orthorhombic TiSi₂ (titanium disilicide) (Fddd, no. 70), disorder due to antisite defects, long-range order parameter S = 0.51, with 1 fully ordered and 0 fully disordered / GGA-PBEsol (remark: the lattice partly rebuilt itself on relaxing; a cell changed shape, which a film might not allow; not fully relaxed) / root-mean-square displacement of the atoms from their lattice sites 0.55 Å / largest principal strain against the perfect crystal at equal volume (in any cell, uncertain by up to 2 points) 5.2 %
PdSi (Pnma), randomly placed Si atoms on Pd sites, 6.2 per 100 lattice sites, or 12% of the Pd sites / GGA-PBEsol (remark: a cell changed shape, which a film might not allow) / root-mean-square displacement of the atoms from their lattice sites 0.15 Å / largest principal strain against the perfect crystal at equal volume (in any cell, uncertain by up to 2 points) 3.7 %
CoSi2 (Fm-3m), randomly placed B atoms on Si sites, 5.8 per 100 lattice sites, or 9% of the Si sites / GGA-PBEsol (remark: many defects may have changed form on relaxing) / root-mean-square displacement of the atoms from their lattice sites 0.26 Å / largest principal strain against the perfect crystal at equal volume (in any cell, uncertain by up to 2 points) 1.5 %
TaN (Fm-3m), randomly placed H atoms on N sites, 12.0 per 100 lattice sites, or 24% of the N sites / GGA-PBEsol (remark: the perfect host distorts too; part may come from the host's own distortion) / root-mean-square displacement of the atoms from their lattice sites 0.11 Å / largest principal strain against the perfect crystal at equal volume (in any cell, uncertain by up to 2 points) 0.7 %
tetragonal Al₃Zr (zirconium trialuminide) (I4/mmm, no. 139), random distribution of Al on the Zr sublattice, D0_23 structure, 2.9 defects per 100 lattice sites, i.e. 12% of the Zr sublattice / GGA-PBEsol / root-mean-square displacement of the atoms from their lattice sites 0.06 Å / largest principal strain against the perfect crystal at equal volume (in any cell, uncertain by up to 2 points) 0.6 %
Ti (P63/mmc), randomly placed interstitial O atoms, 12.0 per 100 lattice sites / GGA-PBEsol / root-mean-square displacement of the atoms from their lattice sites 0.04 Å / largest principal strain against the perfect crystal at equal volume (in any cell, uncertain by up to 2 points) 0.4 % / mean number of Ti neighbors of an interstitial 6
tetragonal W₂N (ditungsten nitride) (I4₁/amd, no. 141), random distribution of H on the N sublattice, defect-to-lattice-site ratio 12.0:100, corresponding to 36% of the nitrogen positions / GGA-PBEsol / root-mean-square displacement of the atoms from their lattice sites 0.08 Å / largest principal strain against the perfect crystal at equal volume (in any cell, uncertain by up to 2 points) 2.1 %
tetragonal WSi₂ (tungsten disilicide) (I4/mmm, no. 139), random distribution of C on the Si sublattice, defect-to-lattice-site ratio 5.8:100, corresponding to 9% of the silicon positions / GGA-PBEsol (remark: many defects may have changed form on relaxing; some light atoms bonded to each other) / root-mean-square displacement of the atoms from their lattice sites 0.19 Å / largest principal strain against the perfect crystal at equal volume (in any cell, uncertain by up to 2 points) 1.6 %